{"formula": "trigonal SnPt3S6Se2", "sg": "P3m1, #156", "xc": "MACE-MPA-0+D3(BJ) (machine-learned potential)", "bulk elastic modulus [GPa]": 51}
{"formula": "trigonal NaZr2N3", "sg": "P-3m1, #164", "xc": "MACE-MPA-0 (machine-learned potential)", "atomic volume [A^3/atom]": 13.3}
{"formula": "cubic Li12Bi3Sb", "sg": "Pm-3m, #221", "xc": "DFT-LDA", "Hill-averaged shear modulus G_H [GPa]": 28.13, "E_Hill [GPa]": 66.29, "highest Γ-point phonon frequency of the simulation cell [cm^-1]": 395.8, "mixing energy relative to Li3Sb and Li3Bi in the Fm-3m structure [meV atom⁻¹]": 1.349, "Poisson's ratio (Hill)": 0.178}
{"formula": "monoclinic PdSO4", "sg": "C2/c, #15", "xc": "optB86b-vdW", "calculated direct band gap [eV]": 1.196}
{"formula": "tetragonal LaMgGa2Al", "sg": "I-4m2, #119", "xc": "PET-OMat-S (machine-learned potential)", "bulk elastic modulus [GPa]": 61}
{"formula": "Ba2CuZn", "sg": "R3m", "case": "at 4.5 GPa", "xc": "hybrid DFT (HSE06)", "wavenumber of the lowest-lying optical phonon at the Brillouin zone centre (negative if imaginary) [cm^-1]": 64.35}
{"formula": "trigonal Ba2NH", "sg": "P-3m1, #164", "xc": "DFT (PBEsol)", "wavenumber of the lowest-lying optical phonon at the Brillouin zone centre (negative if imaginary) [cm^-1]": 79.54}
{"formula": "trigonal Fe2Co3Ge", "sg": "P-3m1, #164", "case": "-1% strain applied along the [0001] axis", "xc": "DFT (r2SCAN)", "wavenumber of the lowest-lying optical phonon at the Brillouin zone centre (negative if imaginary) [cm^-1]": 182.0}
{"formula": "monoclinic Cu3PSSe3", "sg": "Cm, #8", "xc": "DFT-LDA", "atomic volume [A^3/atom]": 18.6}
{"formula": "cubic RuZnGaAl", "sg": "F-43m, #216", "xc": "DFT-LDA", "density of states within about 0.2 eV of the Fermi energy [states/eV per atom]": 0.498, "Fermi-surface average of v_F [10⁵ m/s]": 5.804}
{"formula": "orthorhombic KIO3", "sg": "Pmn2_1, #31", "xc": "PET-OMat-S (machine-learned potential)", "wavenumber of the lowest-lying optical phonon at the Brillouin zone centre (negative if imaginary) [cm^-1]": -63.15}
{"formula": "Ca2Os2Ge2C", "sg": "C2/m", "xc": "PET-OMat-S (machine-learned potential)", "bulk elastic modulus [GPa]": 91}